Calculated properties

Formula	Symmetry	Case	Theory	Remark	Result
alpha-quartz SiO2	P3221	interstitial H, charge 0, spin 1/2, about C2 symmetry, nucleus: O with 2 Si at 1.61 Å, 2.72 Å from the atom with the most spin, mean of 2 alike	hybrid DFT (HSE06)	this charge is never the stable one	isotropic ¹⁷O hyperfine coupling a -1.51 MHz; axial ¹⁷O hyperfine coupling b (A∥ = a + 2b) -1.85 MHz; quadrupole coupling eQVzz/h of ¹⁷O -5.48 MHz; field-gradient asymmetry η 0.21; net spin on the atom (in its Voronoi cell) 0.009 electrons; net p spin on the atom (in its PAW sphere) 0.007 electrons
amorphous HfO2 film surface with an areal OH density of 6.7/nm²	-	reaction O-H* + HfCp(NMe2)3 → O-Hf(C5H5)(NMe2)2* + HNMe2 (HfCp(NMe2)3 = (cyclopentadienyl)tris(dimethylamido)hafnium) at a full inhibitor layer of trichloro(propyl)silane (bound by Si(nPr)Cl3 + H* → SiC3H7Cl2* + HCl; 2.5 per nm²), less one molecule per cell,, surface cell area 1.19 nm²	ωB97M-V//r²SCAN+rVV10	not checked against measurements; a surface atom is drawn up, over an unknown barrier; from a constrained structure, not a true saddle; one patch of a glass that a learned potential made; the top may be a constrained point on the way into the layer	transition-state energy (relative to the separated reactants) 0.34 eV; shift of the transition-state energy by the inhibitor (inhibited less uninhibited surface, each at its best site) 2.15 eV
interstitial H in a stack of orthorhombic Hf0.5Zr0.5O2 between TiN(111) electrodes	-	2.6 Å deep in the electrode from interface 1, areal density 6.3×10¹³ cm⁻²	hybrid DFT (HSE06)	one site in one model; run without spin; not checked against measurements	formation energy at the electrode's Fermi level (against H2 molecules) 2.08 eV
single tin solute atom on a substitutional site 4.5 Å below the (111) surface of palladium	-	-	rev-vdW-DF2	this method missed its lab check on pure metals	substitution energy (Sn taken from solid α-Sn, Pd returned to solid Pd) -2.22 eV
Ge(111), with one H on each top Ge atom	-	etch step (*Ge)3GeH + HF(g) + H2O(g) → (*Ge)3GeF + H2(g) + H2O(g) (HF replacing H, with H2O as the proton's relay), 1.25 nm² cell	rev-vdW-DF2//r²SCAN+rVV10	r2SCAN+rVV10 missed its lab check on barriers	activation barrier (from the adsorbed state) 1.23 eV; transition-state energy (relative to the separated reactants) 0.59 eV; reverse barrier (from the adsorbed products) 1.36 eV
a-InGaZnO4 at a low density of 5.24 g/cm³	-	O atom (bonded to 1 In and 2 Ga; 3.28 Å from the defect) at an O vacancy holding one H (charge +1; as H on metal; the missing O was bonded to 1 In, 1 Ga and 1 Zn; nearest metals In at 2.1 Å, Zn at 2.4 Å, Ga at 3.3 Å, In at 3.5 Å and Zn at 3.7 Å)	DFT (r2SCAN)	not checked against measurements; a learned potential made the glass; includes a lasting rearrangement of the glass; without the cell's charged background, about 0.2 eV higher per unit of positive charge; with the core hole its sign may differ	initial-state O 1s binding-energy shift (relative to its element's mean in the defect-free film) 1.10 eV; initial-state O 1s binding-energy shift (relative to the same atom without the defect) 0.26 eV
amorphous mixed oxide of indium, gallium and zinc in the atomic proportions 1:3:2	-	Ga atom (neighbours O at 1.89, 1.90, 1.98 and 2.08 Å; H at 1.83 Å; nearest metal Zn at 2.87 Å; 1.76 Å from the defect) at an O vacancy holding one H (charge -1; as H on metal; the missing O was bonded to 2 In and 1 Ga; nearest metals Ga at 1.8 Å, In at 1.8 Å, In at 2.0 Å, Ga at 3.2 Å and Ga at 3.2 Å)	DFT (r2SCAN)	such values missed their lab check; a learned potential made the glass; it may ionize in a larger cell; metals trap two of the electrons, and in HSE06 such forms are almost never as stable as charge +1	quadrupole coupling C_Q of ⁷¹Ga -12.5 MHz; field-gradient asymmetry η 0.71
AbA BaB-stacked van der Waals heterostructure of monolayer WSSe (S-W-Se, S side down) on monolayer MoSe2	-	anion positions in capital letters, lowest plane first, strained to remove the lattice mismatch	optB86b-vdW	not checked against measurements	electrostatic potential step (vacuum above minus below) 668.7 mV; interlayer shear mode of rigid layers 16.6 cm-1; interlayer breathing mode of rigid layers 29.4 cm-1
Si adatom on hcp Ru(11-20), one per simulation cell	-	surface unit cell of area 80 Å²	LAK + Boltzmann transport	the same calculation in r2SCAN missed its lab check	diffuseness 1 - p of electron scattering (share of drift momentum lost, 0 if specular) 0.753; added resistivity times thickness per surface of a thick film (averaged over current directions) 5.78 μΩ cm nm; added resistivity times thickness per surface of a thick film (current along [0001]) 2.90 μΩ cm nm; added resistivity times thickness per surface of a thick film (current along [1-100]) 8.65 μΩ cm nm; diffuse-scattering cross-section per defect 8.5 Å²; rise in resistivity times thickness over the clean surface's, scaled to one defect per nm² 0.65 μΩ cm nm
OH-loss channel in gas-phase electron ionization of SnH2(OH) yielding 2 electrons and SnH2⁺ as loosely associated fragments	-	-	PBE0-D3(BJ)//ωB97X-D3(BJ)	not checked against measurements	thermochemical threshold energy at 0 K 10.47 eV
sapphire (Al2O3)	-	P-on-O substitution, total spin moment of 1 μB in the 0 charge state and 0 μB in the -1 charge state	DFT (r2SCAN)	such barriers missed their lab check, and real ones can be far lower	classical capture barrier from the configuration-coordinate curves (electron capture at charge 0) 1.13 eV; Marcus capture barrier (electron capture at charge 0) 1.16 eV; classical capture barrier from the configuration-coordinate curves (hole capture at charge -1) 1.59 eV; Marcus capture barrier (hole capture at charge -1) 1.37 eV
gaseous Pd(allyl)(OH)⁻	-	doublet, anion of: (allyl)(hydroxo)palladium	ωB97X-D3(BJ)	-	zero-point energy 2.192 eV
HBr on rutile-phase SnO2(110) bearing 4.7 singly coordinated OH and 4.7 bridging OH per nm²	-	intact molecule, surface coverage 0.78 nm^-2	rev-vdW-DF2//r²SCAN+rVV10	not checked against measurements; depends on the slab's thickness; at best metastable, as a reacted form is lower in r2SCAN+rVV10	adsorption energy (negative if bound) -0.29 eV
gas-phase dissociative ionization e⁻ + Bi(NMe2)2 → Bi(NMe2)⁺ + NMe2 + 2 e⁻	-	-	CCSD(T)//ωB97X-D3(BJ)	not checked against measurements; spin-contaminated	thermochemical threshold energy at 0 K 8.25 eV
the aqueous cleavage of the Ge-Ge bond of Ge(GeH3)(SiH3)(OH)-GeH3 (a cluster model of SiGe) by F⁻	-	3 further explicit waters, etchant at 1 mol/L, direct path with no adduct	ωB97M-V/SMD//B3LYP-D4	this method missed its lab check; ωB97M-V's barriers for Ge and SiGe are far above those from measured etch rates	gas-phase electronic part of the Gibbs energy barrier at 25 °C 5.9 kJ/mol; continuum solvation part of the Gibbs energy barrier at 25 °C 78.8 kJ/mol; zero-point part of the Gibbs energy barrier at 25 °C -8.5 kJ/mol; thermal enthalpy part of the Gibbs energy barrier at 25 °C -0.6 kJ/mol; entropic (-TΔS) part of the Gibbs energy barrier at 25 °C 56.6 kJ/mol
monoclinic ZrO2	P21/c	Be on Zr's site, charge -2	DFT (r2SCAN)	such values missed their lab check	initial-state O 1s binding-energy shift from the perfect crystal (one atom 1.7 Å from the defect's centre) -0.53 eV; initial-state O 1s binding-energy shift from the perfect crystal (mean over 2 atoms 1.8 Å from the defect's centre) -0.43 eV; initial-state O 1s binding-energy shift from the perfect crystal (one atom 2.6 Å from the defect's centre) -0.95 eV; initial-state O 1s binding-energy shift from the perfect crystal (one atom 2.7 Å from the defect's centre) -0.94 eV; initial-state O 1s binding-energy shift from the perfect crystal (one atom 2.8 Å from the defect's centre, the lower in value of 2 sorts there) -0.89 eV; initial-state O 1s binding-energy shift from the perfect crystal (one atom 2.8 Å from the defect's centre, the higher in value of 2 sorts there) -0.79 eV
Si replacing Zn near the interface of an amorphous HfO2 layer on amorphous InGaZn4O7	-	2.3 Å into the a-InGaZn4O7 from interface 1	hybrid DFT (HSE06)	one site in one model; shallow levels aren't counted	stable charge across the gap of amorphous InGaZn4O7 2 e
the aqueous cleavage of the Nb-O bond of NbO(OH)2-ONbO(OH)2 (a cluster model of Nb2O5) by water	-	3 further explicit waters, in pure water, hydrolysis	r²SCAN-D4/SMD//B3LYP-D4	this method missed its lab check; the change with temperature is unreliable; the metal has fewer neighbors than in many solids, so may react far more easily than its film; the metal may hold too few waters; ωB97M-V's barriers on metals are below measured ones; forms with a further bridge, which can be much lower, were left out	log10 of the Eyring rate per bond in s⁻¹ (80 °C, in pure water) 6.0; log10 of the Eyring rate per bond in s⁻¹ (160 °C, in pure water) 6.8
gas-phase reaction SiF3(OiPr) → SiF3(OH) + propene	-	-	CCSD(T)//PBE0-D3(BJ)	not checked against measurements	reaction enthalpy at 298 K 59.0 kJ/mol
the gas-phase dissociative ionization e⁻ + PhNHMe → C6H6N⁺ (SMILES [NH]c1ccccc1) + CH3 + 2 e⁻	-	parent molecule: N-methylaniline	B2GP-PLYP-D3(BJ)//ωB97X-D3(BJ)	this method's mean absolute error is over its lab check's limit	thermochemical threshold energy at 0 K 10.97 eV
gas-phase ion-pair formation e⁻ + GaCl3(NCMe) → GaCl2(NCMe)⁺ + Cl⁻ + e⁻	-	NCMe: acetonitrile	B2GP-PLYP-D3(BJ)//ωB97X-D3(BJ)	not checked against measurements	thermochemical threshold energy at 0 K 7.21 eV
aqueous [Cu(N2H4)(H2O)5]²⁺	-	octahedral, doublet, ligand bound by 1 amine N; ligand, in any protonation state: hydrazine	ωB97M-V/SMD//B3LYP-D4 with no outer waters	-	HOMO energy -10.347 eV; LUMO energy (may be a diffuse state) -0.867 eV; continuum solvation energy -868.7 kJ/mol; dipole moment (about the center of mass) 2.60 D
ruthenium silicide (Ru5Si3)	Pbam, #55	relaxed using the r2SCAN functional, c the shortest axis and b the longest	r²SCAN+SOC	-	mean Fermi velocity 2.86 ×10⁵ m/s
H/Si0.5Ge0.5(100)-(2×1) at a coverage of one H on each dimer atom	-	etch step (*Si)2(*SiH)Ge(OH) + H2O(g) → (*Si)2Ge(OH)2 + *SiH2 (H2O breaking the Ge-Si dimer bond), at the germanium atom that originally has one 1.81 Å Ge-O bond and 2.40, 2.42 and 2.46 Å Ge-Si bonds, losing the 2.46 Å bond, 1.22 nm² per cell	r²SCAN+rVV10	its k-points omit Γ, so the gap may be too wide; one random arrangement of the alloy	highest occupied level of the slab (before the step, relative to vacuum) -5.10 eV; lowest unoccupied level of the slab (before the step, relative to vacuum) -3.44 eV